First-principles data

mBJ predicts that In4O8Si (C2/m) (on the lattice of Y4SiO8) has a theoretical smallest direct gap of 2.754 eV.

evGW0@r2SCAN predicts that F11O5Sb7 (C2) (at 2.5 GPa) has a theoretical smallest direct gap of 5.686 eV.

M05-2X predicts that Al2Se5 (C2/m) has a theoretical smallest direct gap of 4.497 eV.

MN12-SX predicts that Cd2MgTe3 (Cc) (-0.5% uniaxial strain along [010]) has a theoretical smallest direct gap of 2.078 eV.